First-principles data

[DFT-PBEsol] Cd3Sn4HgTe8 in #12, Sn-site In (In_Sn) (site 1 of 2), site fraction 1/8: substitution energy = -0.13 eV
[DFT (r2SCAN)] FePd2Ni6 in #12, (010) surface, 3.6 Å thick film: mean distance to the nearest neighbour = 2.391 Å, distance between the film's outermost nuclei = 2.498 Å, shortest distance between two atoms = 2.278 Å
[r2SCAN+SOC] Ti2PtPdIn2 in #187, In-site Ga (Ga_In) (next to 3 Pd, 2 Pt and 6 Ti), site fraction 1/12 (remark: doubtful: it includes the strain energy of another functional's geometry): substitution energy = -0.42 eV
[DFT-PBEsol] Sr3TaTi2O9 in #164, neutral Sr vacancy (V_Sr) (site 1 of 2), 30-atom supercell, referenced to the pure elements: formation energy = 3.81 eV
[DFT-PBEsol] LaYSeS in R3m, (11-20) surface, 4.0 Å film: surface energy = 1.07 J/m²
[HSE06+D3(BJ)] Mo2ReSe6 in #8: calculated band gap = 0.00 eV
[hybrid DFT (HSE06)] BiF2Cl in #63, (001) surface, 7.2 Å thick film: calculated smallest direct gap = 4.727 eV
[DFT-PBEsol] Al5P2Sb3 in #44, neutral Sb on the Al site (Sb_Al) (next to 1 P and 3 Sb), 30-atom supercell, referenced to the pure elements: formation energy = 1.92 eV